DFT results

ScV2Pt9 [P4/mmm] was studied in DFT-r2SCAN, where its Fermi-level density of states equals 0.87 per eV per atom.
AcAuGa6 [P4/mmm] was studied in DFT-r2SCAN, where its Fermi-level density of states equals 0.22 per eV per atom.